Simulation summary

Formula; System; Theory; Remark; Result
H-terminated Si(001)-(2×1) except at the reaction site; reaction SiH2Cl2(g) → SiHCl2* + H* (dissociative adsorption) at neighbouring atoms of two dimers in one row (bare Si and bare Si), 2.36 nm² cell; rev-vdW-DF2//r²SCAN+rVV10; "r2SCAN+rVV10 missed its lab check on barriers; a barrierless path may exist"; "barrier height referenced to the adsorbed state 0.02 eV; TS energy vs. separated reactants -0.45 eV; energy barrier of the reverse step 2.13 eV; effective energy barrier (largest climb from any state to any later state on the path) 0.02 eV"
silanol-terminated alpha-cristobalite SiO2 (101) surface, 4.9 OH nm⁻², all single silanols; etch step (*O)3Si(OH) + H2O(g) → (*O)2Si(OH)2 + *OH (H2O breaking the Si-O back bond), 1.63 nm² cell; RPBE//r²SCAN+rVV10; r2SCAN+rVV10 missed its lab check on barriers; "E(TS) − E(adsorbed state) 1.83 eV; E_TS relative to the separated reactants 1.44 eV; E_b,rev 0.36 eV"